Q: What does r2SCAN give for TcMn2Os (P4/mmm)?
A: The D_calc is 12.16 g/cm3, the cohesion energy is 5.25 eV per atom and the DOS at the Fermi level is 0.70 per eV per atom.